Calculated properties

* KB6 (potassium hexaboride) [Pm-3m]: DFT (r2SCAN) cell parameter a 4.212 Å; vs experiment: a = 4.232 Å
* CdGaSbS [R3m], Pb_Ga center, 1 in 7: r2SCAN+rVV10 theoretical widest band gap in the vicinity of the Fermi level 0.304 eV, theoretical occupied-unoccupied gap 0.000 eV
* Ca2Rh [Fm-3m]: HSEsol DOS within ~0.2 eV of EF 0.635 states/eV per atom, average Fermi velocity 5.001 10⁵ m/s
* Mg3Ag2Ga9 [Immm]: DFT (r2SCAN) formation energy -0.06 eV per atom
* Co4NiIn5 [P4/mmm]: DFT (PBEsol) B0 146 GPa
* Ge4Si3 [I-4m2], V_Ge (q = 0) center (site 5 of 5), 70-atom cell: DFT (r2SCAN) average outward breathing displacement of the defect's nearest neighbours -0.343 Å, greatest distance moved by any host atom 0.410 Å
* InAlGa2P3As [Pm]: hybrid DFT (HSE06) isotropic aggregate VS 3.322 km/s, elastic-constant Debye temperature TD 390.8 K
* Ge3SiC [Cm]: MS-B86bl DOS within ~0.2 eV of EF 0.032 states/eV per atom
* TaWMo5 [I4mm], Ti_Mo center (site 1 of 5), 1 in 25: hybrid DFT (HSE06) DOS within ~0.4 eV of EF 0.374 states/eV per atom
* Cd2Zn3S2Se3 [R3m], (11-20) surface, 4.0 Å film: hybrid DFT (HSE06) E_surf 0.26 J/m2
* BaO (barium oxide) [P63/mmc], (10-10) surface, 3.9 Å film: HSEsol CBM depth below vacuum 0.89 eV; vs experiment: BaO (Fm-3m): electron affinity = 1.3 eV
* W2TiMoSi4 [Pmm2], Zr_W center (site 3 of 4), 1 in 8: r2SCAN+SOC DOS within ~0.4 eV of EF 0.452 states/eV per atom
* Sr2PdO4 [Pbam], (010) surface, 14.6 Å film: hybrid DFT (HSE06) ionisation energy 4.82 eV
* In5Sn [R32], (10-10) surface, 4.9 Å film: hybrid DFT (HSE06) theoretical E_gap 0.00 eV
* BaAgF5 [P-1]: hybrid DFT (HSE06) theoretical widest band gap in the vicinity of the Fermi level 4.779 eV, theoretical occupied-unoccupied gap 3.055 eV
* La3Pt2NiSn3 [P-62m]: DFT (PBEsol) formation energy -0.98 eV per atom
* Mo3Cu4Al4 [Cm], neutral Al-on-Mo antisite (site 3 of 3), 33-atom cell, from the pure elements: DFT (PBEsol) E_form -0.34 eV
* In2S2Se [R-3m], sheet, 1 layer: HSE06+D3 cleaving energy 0.23 J/m2
* CsMgTlCl6 [P312], (11-20) surface, 6.6 Å film: hybrid DFT (HSE06) avg. NN distance rNN 2.511 Å, vertical distance between the film's topmost and bottommost nuclei 6.926 Å, shortest nearest-neighbor distance 2.276 Å
* Co2NiCu5 [Pmm2], Co_Cu (q = 0) center (site 4 of 5), 32-atom cell: DFT (PBEsol) DOS within ~0.4 eV of EF 0.832 states/eV per atom, spin polarization near the Fermi level -50.63 %, cell spin magnetic moment 15.3 μ_B, maximum local spin moment 1.619 μ_B
* SrPbHf2O6 [Amm2], Au_Pb center, 1 in 4: r2SCAN+rVV10 cell spin magnetic moment 1 μ_B, maximum local spin moment 0.515 μ_B
* K2NiF4-type barium orthostannate, Na_Ba center, 1 in 10: DFT (r2SCAN) cell spin magnetic moment 1 μ_B, maximum local spin moment 0.121 μ_B
* CrP2 (chromium diphosphide), (100) film, about 7 Å thick: PBEsol+SOC DOS within ~0.2 eV of EF 0.571 states/eV per atom
* TiPt [Pnma], (001) surface, 8.2 Å film: EAM (force field) E_surf 1.93 J/m2
* Mg2Pt9Ag [P4/mmm]: DFT (r2SCAN) cell parameter a 3.952 Å, cell length c 11.78 Å
* Hf2RhAu3 [P4mm]: DFT (PBEsol) DOS within ~0.2 eV of EF 0.459 states/eV per atom
* AlBrI2 [Cm], V_Al (q = 0) center, 36-atom cell: r2SCAN+D4 (remark: doubtful) cell spin magnetic moment 0.328 μ_B, maximum local spin moment 0.041 μ_B
* Ca3Mg7Ag4 [C2/m]: r2SCAN-L DOS within ~0.4 eV of EF 0.531 states/eV per atom
* PdPt3Te5Se3 [R3]: DFT (PBEsol) mixing energy relative to PdPt3Se8 and PdPt3Te8 in the R-3 structure 5.526 meV atom⁻¹, ν (Hill average) 0.366, longitudinal sound speed in the polycrystalline material 3.925 km/s, isotropic aggregate VS 1.807 km/s, elastic-constant Debye temperature TD 216.2 K
* NbAu [P4/mmm], (110) surface, 12.0 Å film: hybrid DFT (HSE06) work function φ 4.26 eV
* Ti5Te4 [I4/m], Ce_Ti center (12-fold site), 1 in 15: MACE-MPA-0 (machine-learned potential) substitutional energy 0.81 eV
* CuTi4InSe8 [I-4m2]: DFT (r2SCAN) DOS within ~0.4 eV of EF 0.485 states/eV per atom, spin polarization near the Fermi level 85.09 %, maximum local spin moment 0.846 μ_B